Mn at the Sc position (Mn_{Sc}) in AlSc (Pm-3m) was studied in RPBE on r²SCAN geometries (remark: not checked against measurements), where its solution energy (against bulk Mn and bulk Sc) equals 0.84 eV.
Within optB86b-vdW on r²SCAN geometries, Hf on Ti's site in Ti5Si3 (P63/mcm) (the lowest of the inequivalent sites) (remark: not checked against measurements) is found to have a solution energy (against bulk Hf and bulk Ti) of -0.07 eV.